hybrid DFT (HSE06) run on intermetallic Mo₂RhNi₅ (Amm2) (remark: doubtful: it includes the strain energy of another functional's geometry) finished: energy of formation = 0.06 eV per atom
r2SCAN+rVV10 run on B2 N1 P1 (Pm) finished: energy of formation = -0.33 eV per atom
MACE-MPA-0 (machine-learned potential) run on lead tin sulfide Pb₄SnS₅ (R3̄m) finished: energy of formation = -0.51 eV per atom
r2SCAN-L run on intermetallic PtCu₆Tl (P6̄m2) (remark: doubtful: it includes the strain energy of another functional's geometry) finished: energy of formation = 0.06 eV per atom
PET-OMat-S (machine-learned potential) run on intermetallic Ru₅Al₂In (Cmmm) finished: energy of formation = -0.12 eV per atom
DFT-LDA run on Sc2Te3 (R-3c) (remark: doubtful: it includes the strain energy of another functional's geometry) finished: energy of formation = -1.18 eV per atom
SCAN+rVV10 run on ordered Zn₀.₅Cd₀.₅O₂ (P2₁/c) finished: energy of formation = -0.84 eV per atom
r2SCAN-L run on intermetallic Sn₄Pb (P3̄m1) finished: energy of formation = 0.17 eV per atom
DFT (PBEsol) run on strontium lanthanum fluoride SrLaF₅ (C2/c) finished: energy of formation = -4.04 eV per atom
DFT (r2SCAN) run on monoclinic Nb₆C₅ finished: energy of formation = -0.75 eV per atom
PET-OMat-S (machine-learned potential) run on CoNi2Pd2Cu3 (P4mm) finished: energy of formation = 0.02 eV per atom
SOGGA11 run on Cd1 Pb2 S2 Se2 Sn1 (Pm) finished: energy of formation = -0.46 eV per atom
optB88-vdW run on ordered Hf₀.₇₅Ti₀.₂₅O₂ (P4̄m2) (remark: doubtful: it includes the strain energy of another functional's geometry) finished: energy of formation = -3.68 eV per atom
hybrid DFT (HSE06) run on CaPt4Ag (F-43m) finished: energy of formation = -0.61 eV per atom
rev-vdW-DF2 run on Pd2AsTe3 (P-3m1) (remark: doubtful: it includes the strain energy of another functional's geometry) finished: energy of formation = -0.22 eV per atom
GAM run on BaCuSeO6 (P312) finished: energy of formation = -0.80 eV per atom
DFT (r2SCAN) run on Cd2 Ge1 S4 (I4̄2m) finished: energy of formation = -0.64 eV per atom
DFT (r2SCAN) run on intermetallic IrNi₆Au (P4/mmm) (remark: doubtful: it includes the strain energy of another functional's geometry) finished: energy of formation = 0.05 eV per atom
DFT (PBEsol) run on titanium indium germanide Ti₅In₄Ge (P4/mmm) finished: energy of formation = -0.28 eV per atom
DFT-LDA run on C2 In1 Pb1 Sc4 (P6̄m2) (remark: doubtful: it includes the strain energy of another functional's geometry) finished: energy of formation = -0.65 eV per atom
r2SCAN+SOC run on TaNb2Mo3 (I4/mmm) (remark: doubtful: it includes the strain energy of another functional's geometry) finished: energy of formation = -0.16 eV per atom
hybrid DFT (HSE06) run on La2 S1 Sb2 Sc4 (Cm) (remark: doubtful: it includes the strain energy of another functional's geometry) finished: energy of formation = -1.00 eV per atom
rVV10 run on BiAsSe3 (R3m) finished: energy of formation = -0.22 eV per atom
hybrid DFT (HSE06) run on titanium ruthenium nickel silicide Ti₂RuNi₂Si₅ (I4mm), I4mm atomic arrangement with 69% mixed pairs (remark: doubtful: it includes the strain energy of another functional's geometry) finished: energy of formation = -0.48 eV per atom
r2SCAN+D3(BJ) run on ordered Bi₂S₀.₅Te₂.₅ (Cm) finished: energy of formation = -0.28 eV per atom
DFT (r2SCAN) run on zirconium tantalum nitride Zr₄TaN₄ (I4/m) finished: energy of formation = -1.71 eV per atom
DFT (PBEsol) run on V3ZnN2 (P63/mmc) finished: energy of formation = -0.88 eV per atom
AM05 run on intermetallic Fe₃Co₂Ni (P3̄m1) (remark: doubtful: it includes the strain energy of another functional's geometry) finished: energy of formation = 0.04 eV per atom
AM05 run on intermetallic Ni₂AuIn (P4/mmm) finished: energy of formation = -0.15 eV per atom
DFT (PBEsol) run on intermetallic Ag₁₀Au₂In₃Bi (Pmmm) finished: energy of formation = -0.04 eV per atom
BLYP run on intermetallic PtZn₃ (I4/mmm) finished: energy of formation = -0.34 eV per atom
PET-OMat-S (machine-learned potential) run on Na2BaSiSe4 (I-42m) finished: energy of formation = -1.17 eV per atom